Calculated properties

r2SCAN+rVV10 gives BaCaPtAl [R3m] an absolute value of eQV_zz/h at the calcium nucleus of 0.298 MHz, a Ca NQR frequency ν$_{NQR}$ (highest line) of 0.064 MHz, an EFG V$_{zz}$ (Pt) of 10.2 ×10²¹ V/m², an asymmetry parameter η of the Pt EFG tensor of 0.00 and an EFG V$_{zz}$ (Al) of 3.17 ×10²¹ V/m². r²SCAN predicts that V2Co2Pd [P4/mbm] has a mean spins by Hirshfeld partitioning (Co) of 0.69 μB. r²SCAN predicts that Sr2Pt4AuAs3 [P-4m2] has an absolute value of eQV_zz/h at the gold nucleus of 92.5 MHz and an Au NQR frequency ν$_{NQR}$ (highest line) of 46.3 MHz. r²SCAN predicts that LaMg$_{2}$PtSn [I4mm] has an EFG V$_{zz}$ (Pt) of -15.1 ×10²¹ V/m² and an asymmetry parameter η of the Pt EFG tensor of 0.00. r²SCAN gives the 197Au Mössbauer spectrum of Ta$_{6}$Nb$_{5}$Au [Immm] a ΔE$_{Q}$(Au) of -0.30 mm/s, an EFG V$_{zz}$ (Au) of -2.54 ×10²¹ V/m² and an asymmetry parameter η of the Au EFG tensor of 0.86. r2SCAN+U predicts that CuPdO$_{3}$ [Cmmm] has a Curie-Weiss temperature θ$_{CW}$ of -47 K. r²SCAN gives the Ti 2p level in α-TiPd (reference: titanium, in space group 194) a core-level ΔE$_{b}$ of -0.02 eV and a relaxation contribution to the binding energy shift of -0.25 eV. r²SCAN predicts that La$_{5}$CoAu$_{2}$ [Pbam] has an EFG V$_{zz}$ (Au) of 27.2 ×10²¹ V/m² and an asymmetry parameter η of the Au EFG tensor of 0.60.